According to HSE06, SrAsH (P21/m) (-0.8% biaxial strain in the (010) plane) has a volume of 22 Å³ per atom.